First-principles data

harmonic transition-state theory on RPBE//rev-vdW-DF2 predicts that the reaction cyclo[CH(CH2CH3)CH2CH2CH2CH2]* → cyclo[C(CH2CH3)CH2CH2CH2CH2]* + H* on Ru(10-15) has a log10 of the reverse rate constant in s⁻¹ at 300 °C, per site at unit coverages of 6.8 and a log10 of the reaction probability per incident gas molecule at 300 °C of -11.5.

PBEsol on HSE06 geometries gives a zirconium-on-silicon substitution in α-quartz silicon(IV) oxide (P3_221) (charge -1, spin 1/2, about C2 symmetry, nucleus: O with 2 Si at 1.61 to 1.62 Å, 3.52 Å from the atom with the most spin, mean of 2 alike) (remark: a lower, rearranged state exists) an isotropic hyperfine parameter a for ¹⁷O of -18.7 MHz, an A_dip(¹⁷O) (A∥ = A_iso + 2A_dip) of -0.41 MHz, a nuclear quadrupole coupling constant of ¹⁷O of -5.21 MHz and a ∫(ρ↑ − ρ↓) dV over the atom's Voronoi cell of 0.020 electrons.

r²SCAN on r²SCAN+rVV10 geometries predicts that a surface Hf atom (bonded to 7 O; 1.8 Å below the adsorbate-free surface's top heavy atom) beside reacted SiMe3(OMe) (split into C3H9Si (on O) and CH3O (on Hf)) on surface-hydroxylated m-HfO2(-111) (2.3 OH_t and 2.3 OH_br per nm²) (coverage 0.76 × 10¹⁴ cm⁻²) (remark: other products may be lower) has a ground-state partial charge on Hf from Bader analysis of 2.68 e and a Hf Bader charge (core-hole state, incl. hole charge) of 2.82 e.

r2SCAN predicts that an O atom (bonded to 2 In and 1 Ga; 2.71 Å from the defect) at an O vacancy (charge +2; the missing O was bonded to 2 In and 1 Zn; nearest metals In at 2.2 Å, Ga at 2.4 Å, Zn at 2.7 Å, Ga at 3.0 Å and In at 3.0 Å) in amorphous InGaZnO4 (remark: not checked against measurements; a learned potential made the glass; without the cell's charged background, about 0.2 eV higher per unit of positive charge; with the core hole its sign may differ) has an initial-state O 1s core-level shift (CLS) from the mean O binding energy in the defect-free film of 0.39 eV and an O 1s binding energy shift in the initial-state approximation, relative to the same atom without the defect of 0.28 eV.

r²SCAN+rVV10 gives antipolar orthorhombic (Pbca) Hf0.5Zr0.5O2 with V on 6.25% of the cation sites and N on 3.12% of the anion sites (stress-free, one quasi-random Hf15Zr15V2O62N2 cell) (remark: not checked against measurements) a smallest pseudocubic lattice constant of 4.993 Å, an intermediate pseudo-cubic cell parameter of 5.055 Å and a length of the longest pseudocubic cell edge of 5.222 Å.

ωB97M-V/SMD//B3LYP-D4 predicts that the aqueous cleavage of the Si-N bond of Si(NH2)(OH)2-NHSiH3 (a cluster model of silicon nitride) by H3PO4 (3 further explicit waters, etchant at 1 mol/L, associative path) (remark: this method missed its lab check; the change with temperature is unreliable; probably overstates the barrier, as another protonated group would leave first; ωB97M-V's Si-N barriers are far below those from measured etch rates) has a Gibbs free energy of activation ΔG‡ at 80 °C for the greatest climb from the reactants or any previously reached minimum of 36.1 kJ mol⁻¹, a log10 of the reaction rate per bond in 1/s from the Eyring equation at 80 °C with 1 M etchant of 7.5, a Gibbs free energy of activation ΔG‡ at 160 °C for the greatest climb from the reactants or any previously reached minimum of 40.6 kJ mol⁻¹ and a log10 of the reaction rate per bond in 1/s from the Eyring equation at 160 °C with 1 M etchant of 8.1.

r2SCAN gives interstitial As at the Σ13 (510)[001] symmetric tilt grain boundary in diamond-cubic Si (charge 0, one solute atom per 1.51 nm²) (remark: not checked against measurements) a solute trapping energy at the most stable trap site relative to an interstitial site in bulk Si, negative if trapped of -2.24 eV.

r²SCAN + a Boltzmann size-effect model gives Cu3Sn (P63/mmc) ((0001) top surface, current in that plane and perpendicular to [11-20], single crystal with fully diffuse surfaces) (remark: not checked against measurements; its bulk resistivity comes from a calculation that missed its lab check) a 295 K resistivity of a square nanowire, 5 nm × 5 nm cross-section of 27.1 μΩ cm, a 295 K resistivity of a square nanowire, 10 nm × 10 nm cross-section of 17.2 μΩ cm and a 295 K resistivity of a square nanowire, 20 nm × 20 nm cross-section of 12.2 μΩ cm.

r²SCAN ΔSCF on r²SCAN+rVV10 geometries gives an O atom (bonded to H and C; donating an H bond to O) of intact adsorbed EtCOOH on 0.5 ML O(3-fold hollow)/Mo(110)-(2×1) (coverage 0.89 × 10¹⁴ cm⁻²) (remark: its lab check passed, but had no case like this) an O 1s BE (vs. EF, one-point calibration to experiment) of 533.41 eV.

r²SCAN + Boltzmann transport with a constant mean free path gives YPtP (P-6m2) (r2SCAN structure) (remark: this method missed its lab check) an apparent carrier density 1/(e·abs(⟨RH⟩)) at 295 K of 2.00 ×10²² cm⁻³ and a Hall mobility per nm of mean free path at 295 K of 1.76 cm²/(V s).

r²SCAN on HSE06 geometries gives the magnesium-vacancy pair (Mg_Si–V_N) in β-trisilicon tetranitride (P6_3/m) (charge -2, spin 1/2, on the N site with 3 Si at a mean 1.73 Å, about Cs symmetry, nucleus: Mg with 3 N at 1.99 to 2.00 Å, part of the defect, 2.72 Å from the atom with the most spin) a magnesium-25 quadrupole coupling constant eQV_zz/h of 2.96 MHz and a ∫(ρ↑ − ρ↓) dV over the atom's Voronoi cell of 0.081 electrons.

ωB97M-V/SMD//B3LYP-D4 gives the splitting of the Ge-H bond of the SiGe model compound GeH(SiH3)(OH)-H by the F⁻ anion in water (3 additional explicit water molecules, 1 M etchant, associative mechanism) (remark: this method missed its lab check) a Gibbs free energy of association of the separated reactants into the reactant complex at 25 °C of 27.0 kJ mol⁻¹, a free energy of intermediate 1 (adduct) at 25 °C with respect to the separated reactants of 43.4 kJ mol⁻¹, a relative Gibbs energy ΔG of INT2 (bond cleaved, incoming group bound to the central atom, 25 °C, separated reactants as zero) of 141.8 kJ mol⁻¹, a G(TS3, H transfer) − G(isolated reactants) at 25 °C of 142.7 kJ mol⁻¹ and a Gibbs free energy change from the separated reactants to the product complex at 25 °C of 26.2 kJ mol⁻¹.